{"compound": "NaTiO(BO3)", "space_group": "P-6c2", "system": "compare: mixture", "method": "PBEsol against the same mixture", "PBEsol energy relative to the mixture of competing phases [meV atom⁻¹]": 69}